DFT (PBEsol) gives Al2 Ga1 In1 O6 in Cm ((010) biaxial strain, ε_∥ = +1.5%, ε_⊥ = 0) a m_h* (harmonic average over directions) of 3.617 mₑ, a strain-induced change in total energy of 5.419 meV per atom and a mean in-plane normal stress in the tension-positive convention of 5.605 GPa.
PBE+D3(BJ) gives AuGaBr4 in C2/m (remark: doubtful) a m_h* (harmonic average over directions) of 2.701 mₑ.